Cmcm InPO4(112) on Fdd2 Sr3P4(100) by r2SCAN+rVV10 with HSE06 band edges -> VBO (InPO4 relative to Sr3P4) -3.42 eV, CBO (InPO4 relative to Sr3P4) -0.390 eV
WSe2 (0001) on InGaP2 (112) [zincblende (110)] by r2SCAN+rVV10 with HSE06 band edges -> VBO (WSe2 relative to InGaP2) 0.438 eV, CBO (WSe2 relative to InGaP2) 0.0725 eV
KCl (100) on BaSnO3 (100) by r2SCAN+rVV10 with HSE06 band edges -> VBO (KCl relative to BaSnO3) -0.907 eV, CBO (KCl relative to BaSnO3) 3.10 eV
LiCoO2 (0001) on ferroelectric orthorhombic HfO2 (210) by r2SCAN+rVV10 with HSE06 band edges -> VBO (LiCoO2 relative to HfO2) 0.919 eV, CBO (LiCoO2 relative to HfO2) -0.869 eV
I-42d ZnSiAs2(100) on Fd-3m MgIn2S4(100) by r2SCAN+rVV10 with HSE06 band edges -> VBO (ZnSiAs2 relative to MgIn2S4) 1.74 eV, CBO (ZnSiAs2 relative to MgIn2S4) 0.702 eV
SiO2 (100) [P4_12_12] on SnS (100) by r2SCAN+rVV10 with HSE06 band edges -> VBO (SiO2 relative to SnS) -3.28 eV, CBO (SiO2 relative to SnS) 3.05 eV
LaSeF (0001) on hexagonal CdSe (10-10) by r2SCAN+rVV10 with HSE06 band edges -> VBO (LaSeF relative to CdSe) -0.831 eV, CBO (LaSeF relative to CdSe) 0.159 eV
Al4CO4 (010) on HfSiO4 (110) by r2SCAN+rVV10 with HSE06 band edges -> VBO (Al4CO4 relative to HfSiO4) 0.565 eV, CBO (Al4CO4 relative to HfSiO4) -1.52 eV
AcOBr (001) on InP (100) by r2SCAN+rVV10 with HSE06 band edges -> VBO (AcOBr relative to InP) -2.43 eV, CBO (AcOBr relative to InP) 1.37 eV
P-3m1 CaMg2Sb2(0001) on Pn-3m SiC2N4(111) by r2SCAN+rVV10 with HSE06 band edges -> VBO (CaMg2Sb2 relative to SiC2N4) 3.24 eV, CBO (CaMg2Sb2 relative to SiC2N4) -1.15 eV
LaCuOSe (102) on Ge (100) by r2SCAN+rVV10 with HSE06 band edges -> VBO (LaCuOSe relative to Ge) -0.684 eV, CBO (LaCuOSe relative to Ge) 1.27 eV
BP (110) on Zn2SnO4 (100) [spinel (110)] by r2SCAN+rVV10 with HSE06 band edges -> VBO (BP relative to Zn2SnO4) 1.86 eV, CBO (BP relative to Zn2SnO4) 0.997 eV